DFT results

trigonal Mo3SSe3Te2 [P3m1], same cell size and shape as Zr3SSe3Te2; DFT (r2SCAN); density of states within about 0.2 eV of the Fermi energy 0.558 states/eV per atom; spin polarization near the Fermi level 94.16 %; largest atomic spin magnetic moment 2.068 Bohr magnetons
tetragonal IrCuAl2 [P4/mmm]; DFT (r2SCAN); density of states within about 0.2 eV of the Fermi energy 0.257 states/eV per atom; Fermi velocity averaged over the Fermi surface 7.064 10⁵ m/s